First-principles data

Cr5Fe3 (space group Cmmm) by EV93 => density of states within about 0.2 eV of the Fermi level 0.730 states/eV per atom, spin polarisation near the Fermi level 18.61 %, largest spin moment on one atom 2.442 μB
triclinic AlGaMgSe2Te2 (space group P1), bromine-on-selenium substitution (site 1 of 2), on 1 of 10 sublattice sites by DD-r2SCANH (remark: doubtful) => computed widest gap near the Fermi level 1.402 eV
monoclinic CdAg2SiSeTe3 (space group Cm), neutral silicon vacancy, 32-atom host supercell, chemical potentials taken from the elemental phases by PBEsol => defect formation energy 2.13 eV
tetragonal ZnHg4S5 (space group I-4m2) by PBEsol => lattice constant a 4.063 Å, lattice constant c 29.16 Å, density 7.092 g/cm³, mean distance to the nearest neighbour 2.484 Å, shortest distance between two atoms 2.359 Å
triclinic BiAg2SrF8 (space group P-1), neutral fluorine vacancy (next to 1 Ag, 1 Bi and 1 Sr), simulation box of 36 atoms by HSE06 (remark: doubtful: the average over energy may be far from the value at the Fermi level itself, and can even change the other way) => density of states within about 0.4 eV of the Fermi level 0.352 states/eV per atom
cubic Ir3Co (space group Pm-3m) by r²SCAN => lattice constant a 3.767 Å, density 19.74 g/cm³, mean distance to the nearest neighbour 2.664 Å, mean distance from Ir to its 12 nearest neighbours 2.664 Å
Fe3Co2Pt (space group P-3m1), (10-10) surface, 3.5 Å film by HSE06 => computed band gap 0.00 eV
rhombohedral TiPbLa2O6 (space group R3), bismuth-on-lead substitution, on 1 of 4 sublattice sites by EV93 => net spin moment of the cell 0.993 μB, largest spin moment on one atom 0.361 μB
trigonal PtSn2Se6 (space group P-31m), nanosheet, number of layers: 2 by r2SCAN+rVV10 => cleavage energy 0.29 J/m²
TaW3Mo4 (space group Pmmm), neutral Mo vacancy (next to 8 W), 32-atom cell, from the pure elements by r2SCAN+SOC => defect formation energy 3.82 eV
GdTaO4 (space group P2/c) by HSE06 (remark: doubtful: the k-points may have missed a band edge, or a crossing of bands) => computed band gap 5.68 eV
tetragonal ZnHg2STe2 (space group I-4m2) by r²SCAN => lattice constant a 4.393 Å, lattice constant c 18.57 Å, density 6.985 g/cm³, mean distance to the nearest neighbour 2.628 Å, shortest distance between two atoms 2.606 Å